At the LDA level, W<sub>2</sub>VMoSe<sub>8</sub> (P2, monoclinic) (remark: doubtful: it includes the strain energy of another functional's geometry) shows an E<sub>form</sub> of -0.5 eV per atom.
According to DD-r2SCANH, Cd<sub>3</sub>MgS<sub>2</sub>Se<sub>2</sub> (Amm2, orthorhombic) has a computed largest energy gap near the Fermi level of 2.662 eV and a computed electronic gap between occupied and empty levels of 2.662 eV.
At the HSE06 level, a neutral Se-on-S antisite (site 4 of 5) in Cd5ZnS5Se (Cm) (36-atom cell, from the pure elements) (remark: doubtful: it includes the strain energy of another functional's geometry) shows a formation enthalpy of 0.1 eV.
According to HSE06, S substituting for O (site 1 of 2) in BaSr5O6 (C2/m) (1 in 18) has a computed largest energy gap near the Fermi level of 4.118 eV and a computed electronic gap between occupied and empty levels of 4.118 eV.
According to HSE06, a manganese mononitride(110) slab (I4/m, tetragonal) (film 15.8 angstroms in thickness) has a computed band-gap energy of 0.0 eV.
According to PBEsol+D3(BJ), ZnCaCl<sub>4</sub> (I4<sub>1</sub>/a, tetragonal) (remark: doubtful) has an effective mass of electrons of 0.44 m_e.
According to PBEsol, a neutral Zr vacancy (9-fold site) in ZrRuSi (Cc) (36-atom cell) has a N(E) within ~0.4 eV of E<sub>F</sub> of 0.428 states/eV per atom.
At the r2SCAN level, the (11-20) surface of RuCo2PtAl4 (R-3m) (10.3 Å film) (remark: doubtful) shows a N(E) within ~0.2 eV of E<sub>F</sub> of 0.476 states/eV per atom.